First-principles data

orthorhombic SnPbGe₄Si₁₀ (Amm2), under biaxial strain of +0.75% in the (010) plane by r2SCAN → longest Pb–X distance (X = first-shell neighbor) 2.628 Å, relative change in the (010) interplanar spacing -0.334 %